First-principles data

## cadmium silicon diphosphide chalcopyrite
r2SCAN meta-GGA results
unit-cell edge length a: 5.694 Å
unit-cell parameter c: 10.48 Å
calculated density: 3.956 g/cm³
average nearest-neighbor distance ⟨d_NN⟩: 2.334 Å
experimental value: a = 5.678 Å, density 4 g/cm³ (chalcopyrite)

## ordered HgSe0.75Te0.25 [R3m], biaxially strained by -1.2% in the (11-20) plane
r2SCAN meta-GGA results
unit-cell edge length a: 4.417 Å
unit-cell parameter c: 43.00 Å
calculated density: 7.905 g/cm³
average nearest-neighbor distance ⟨d_NN⟩: 2.683 Å
distance from tellurium to the closest atom in its first coordination shell: 2.782 Å
largest Te–ligand distance in the first coordination shell: 2.824 Å

## ordered WTiS3.5Se0.5 [P3m1], biaxially strained by +3% in the (0001) plane
r²SCAN+D3(BJ) results
unit-cell edge length a: 3.352 Å
unit-cell parameter c: 24.38 Å
calculated density: 5.369 g/cm³
average nearest-neighbor distance ⟨d_NN⟩: 2.450 Å
distance from tungsten to the closest atom in its first coordination shell: 2.449 Å
largest W–ligand distance in the first coordination shell: 2.450 Å

## calcium platinum gold phosphide (Ca2PtAuP2) [P-6m2], biaxially strained by +3% in the (001) plane
r2SCAN meta-GGA results
unit-cell edge length a: 4.093 Å
unit-cell parameter c: 8.533 Å
calculated density: 6.988 g/cm³
average nearest-neighbor distance ⟨d_NN⟩: 2.613 Å
distance from platinum to the closest atom in its first coordination shell: 2.371 Å
largest Pt–ligand distance in the first coordination shell: 2.406 Å

## ordered In0.25Ga0.75P0.75Sb0.25 [P3m1]
r2SCAN meta-GGA results
unit-cell edge length a: 4.045 Å
unit-cell parameter c: 13.37 Å
calculated density: 4.722 g/cm³
average nearest-neighbor distance ⟨d_NN⟩: 2.428 Å

## Al6P5As [P-4m2]
r2SCAN meta-GGA results
unit-cell edge length a: 3.895 Å
unit-cell parameter c: 16.50 Å
calculated density: 2.598 g/cm³
average nearest-neighbor distance ⟨d_NN⟩: 2.380 Å
distance from arsenic to the closest atom in its first coordination shell: 2.431 Å
largest As–ligand distance in the first coordination shell: 2.431 Å

## ordered In0.5Ga0.5As0.25Sb0.75 [Pmm2], biaxially strained by +2% in the (100) plane
r2SCAN meta-GGA results
unit-cell edge length a: 4.344 Å
unit-cell parameter b: 4.504 Å
unit-cell parameter c: 12.76 Å
calculated density: 5.384 g/cm³
average nearest-neighbor distance ⟨d_NN⟩: 2.678 Å
distance from gallium to the closest atom in its first coordination shell: 2.564 Å

## francium rubidium tantalum oxide (FrRb2TaO4) [I-42m], biaxially strained by -1% in the (001) plane
r2SCAN meta-GGA results
unit-cell edge length a: 6.760 Å
unit-cell parameter c: 8.335 Å
calculated density: 5.571 g/cm³
average nearest-neighbor distance ⟨d_NN⟩: 2.273 Å
distance from rubidium to the closest atom in its first coordination shell: 2.741 Å
largest Rb–ligand distance in the first coordination shell: 2.741 Å

## Ta3W [P4/mmm]
r2SCAN meta-GGA results
unit-cell edge length a: 4.620 Å
unit-cell parameter c: 3.269 Å
calculated density: 17.29 g/cm³
average nearest-neighbor distance ⟨d_NN⟩: 2.830 Å

## Pt2ZrSSe5 [Cm]
r²SCAN+rVV10 results
unit-cell edge length a: 13.96 Å
unit-cell parameter b: 3.704 Å
unit-cell parameter c: 8.043 Å
calculated density: 7.499 g/cm³
average nearest-neighbor distance ⟨d_NN⟩: 2.495 Å
conventional unit cell angle β: 104.8 degrees

## potassium silver vanadium oxide (KAg2VO4) [I-42m], at 2.5 GPa
r2SCAN meta-GGA results
unit-cell edge length a: 5.842 Å
unit-cell parameter c: 6.855 Å
calculated density: 5.250 g/cm³
average nearest-neighbor distance ⟨d_NN⟩: 2.000 Å
avg. NN distance at the Ag site (4 neighbors): 2.284 Å

## D019 Co3W [P63/mmc], biaxially strained by -2% in the (0001) plane
r2SCAN meta-GGA results
unit-cell edge length a: 4.952 Å
unit-cell parameter c: 4.158 Å
calculated density: 13.57 g/cm³
average nearest-neighbor distance ⟨d_NN⟩: 2.432 Å
distance from tungsten to the closest atom in its first coordination shell: 2.476 Å
largest W–ligand distance in the first coordination shell: 2.542 Å
experimental value: unstrained Co3W (Ni3Sn type (D0_19), P63/mmc): a = 5.13, c = 4.13 Å (X-ray diffraction)

## ZnTe [F-43m], at 6 GPa
r2SCAN meta-GGA results
unit-cell edge length a: 5.920 Å
calculated density: 6.179 g/cm³
average nearest-neighbor distance ⟨d_NN⟩: 2.563 Å
distance from zinc to the closest atom in its first coordination shell: 2.563 Å
largest Zn–ligand distance in the first coordination shell: 2.563 Å
dilatation ΔV/V: -9.228 %
experimental value: ZnTe (sphalerite type, F-43m) at ambient pressure: density 5.641 g/cm³ (298 K, X-ray diffraction); ZnTe (zincblende, F-43m) at ambient pressure: a = 6.101 Å (298 K)

## Al6PAs5 [P-4m2], at 4 GPa
r2SCAN meta-GGA results
unit-cell edge length a: 3.929 Å
unit-cell parameter c: 16.66 Å
calculated density: 3.663 g/cm³
average nearest-neighbor distance ⟨d_NN⟩: 2.401 Å
distance from arsenic to the closest atom in its first coordination shell: 2.414 Å
largest As–ligand distance in the first coordination shell: 2.416 Å

## intermetallic Ti4AgZn [P4/mmm]
r2SCAN meta-GGA results
unit-cell edge length a: 2.982 Å
unit-cell parameter c: 11.18 Å
calculated density: 6.090 g/cm³
average nearest-neighbor distance ⟨d_NN⟩: 2.787 Å

## niobyl arsenate [P4/n]
r2SCAN meta-GGA results
unit-cell edge length a: 6.570 Å
unit-cell parameter c: 4.082 Å
calculated density: 4.672 g/cm³
average nearest-neighbor distance ⟨d_NN⟩: 1.702 Å

## BaSr4Ca [P4/mmm]
GGA-PBEsol results
unit-cell edge length a: 4.720 Å
unit-cell parameter c: 13.66 Å
calculated density: 2.880 g/cm³
average nearest-neighbor distance ⟨d_NN⟩: 4.012 Å

## Nd2AuZnSi2 [P-6m2], at 2 GPa
GGA-PBEsol results
unit-cell edge length a: 4.235 Å
unit-cell parameter c: 7.953 Å
calculated density: 8.162 g/cm³
average nearest-neighbor distance ⟨d_NN⟩: 2.675 Å
distance from silicon to the closest atom in its first coordination shell: 2.445 Å
largest Si–ligand distance in the first coordination shell: 2.445 Å

## Y3SbBi2 [P-3m1]
r2SCAN meta-GGA results
unit-cell edge length a: 4.440 Å
unit-cell parameter c: 10.90 Å
calculated density: 7.194 g/cm³
average nearest-neighbor distance ⟨d_NN⟩: 3.134 Å

## wurtzite CdTe [P63mc]
HSE06 hybrid DFT results
unit-cell edge length a: 4.637 Å
unit-cell parameter c: 7.597 Å
calculated density: 5.634 g/cm³
average nearest-neighbor distance ⟨d_NN⟩: 2.842 Å
distance from cadmium to the closest atom in its first coordination shell: 2.842 Å
largest Cd–ligand distance in the first coordination shell: 2.846 Å
experimental value: a = 4.57, c = 7.47 Å (wurtzite, 298 K), density 5.9 g/cm³ (wurtzite, 300 K)

## zirconium titanium copper nitride (ZrTi2CuN) [P4/mmm]
r2SCAN meta-GGA results
unit-cell edge length a: 4.078 Å
unit-cell parameter c: 4.401 Å
calculated density: 6.002 g/cm³
average nearest-neighbor distance ⟨d_NN⟩: 2.240 Å
average distance from Cu to its 12 nearest neighbors: 2.961 Å

## AgCuAl2O4 [P-6m2], -3.6% biaxial strain in the (0001) plane
r2SCAN meta-GGA results
unit-cell edge length a: 2.761 Å
unit-cell parameter c: 11.89 Å
calculated density: 6.121 g/cm³
average nearest-neighbor distance ⟨d_NN⟩: 1.899 Å
distance from aluminum to the closest atom in its first coordination shell: 1.872 Å
largest Al–ligand distance in the first coordination shell: 1.874 Å

## titanium(IV) oxide [Pna21], -1% uniaxial strain parallel to [010]
GGA-PBEsol results
unit-cell edge length a: 5.918 Å
unit-cell parameter b: 8.250 Å
unit-cell parameter c: 5.918 Å
calculated density: 1.836 g/cm³
average nearest-neighbor distance ⟨d_NN⟩: 1.804 Å
distance from oxygen to the closest atom in its first coordination shell: 1.803 Å
experimental value: unstrained TiO2 (rutile, P42/mnm): density 4.26 g/cm³ (specific gravity)

## zirconium(IV) telluride [R-3m]
r²SCAN+D3(BJ) results
unit-cell edge length a: 3.985 Å
unit-cell parameter c: 20.91 Å
calculated density: 6.000 g/cm³
average nearest-neighbor distance ⟨d_NN⟩: 2.903 Å
distance from zirconium to the closest atom in its first coordination shell: 2.903 Å
largest Zr–ligand distance in the first coordination shell: 2.903 Å
experimental value: ZrTe2 (P-3m1): density 6.38 g/cm³